Simulation summary

HSE06 run on GaNiV (space group P6_3/mmc) (remark: doubtful: it includes the strain energy of another functional's geometry) finished: E_form = -0.29 eV/atom
HSE06 run on WInO4 (space group Cmmm), (010) surface, 10.5 Å film (remark: doubtful: it includes the strain energy of another functional's geometry) finished: surface energy σ = 0.83 J/m²
SevenNet-l3i5 (machine-learned potential) run on In2Rb2S3Se (space group Pm) finished: polycrystalline transverse sound velocity = 1.955 km s⁻¹, Debye temperature from elastic constants = 217.0 K
r²SCAN run on GeS2 (space group I-42d), Pd substituting for Ge, 1 in 10 finished: substitutional energy = 2.68 eV
r²SCAN run on IrTaTi2, thin film exposing the (110) face, approx. thickness 9 Å, Co instead of the outermost Ir finished: computed band gap Eg = 0.00 eV
r²SCAN run on Ba3CaO9Sn2 (space group P-3m1) finished: unit-cell parameter a = 5.964 angstrom, unit-cell edge length c = 7.407 angstrom
SG4 run on S4SbSc4 (space group C2/m) finished: N(E) within ~0.4 eV of EF = 0.333 states/eV per atom
HLE16 run on Br4Cu2Zn (space group P-42m) finished: computed widest band gap in the vicinity of the Fermi level = 3.107 eV, computed energy of the lowest unoccupied state relative to the highest occupied state = 3.107 eV